First-principles data

[DFT-PBEsol] MgHfIrGa (F-43m, no. 216): wavenumber of the lowest-lying optical phonon at the Brillouin zone centre (negative if imaginary) = 97.41 cm⁻¹
[DFT-HSE06] MoPt5 (Cmmm, no. 65), on the lattice of FePt5: wavenumber of the lowest-lying optical phonon at the Brillouin zone centre (negative if imaginary) = 95.75 cm⁻¹